Calculated properties

Formula	Symmetry	Functional	Compression modulus [GPa]
Ge1 La3	I4/mmm, no. 139	PET-OMAD-S (machine-learned potential)	47
Mg1 Pd2 Pt1	P4/mmm, no. 123	SOGGA11	144
ordered Al₀.₅In₀.₅S	R3̄m, no. 166	optB88-vdW	59
Al2 Cl2 S1 Se1	P1̄, no. 2	MACE-MPA-0+D3(BJ) (machine-learned potential)	18
N2 S2 Se1 Y4	C2/m, no. 12	PET-OMat-S (machine-learned potential)	75
Ca6 S3 Se1 Te2	C2, no. 5	GGA-PBEsol	51
Au1 Ga1 Mg1 Y1	F4̄3m, no. 216	GGA-PBEsol	81
Ca2 H1 N2	C2/c, no. 15	HSE	54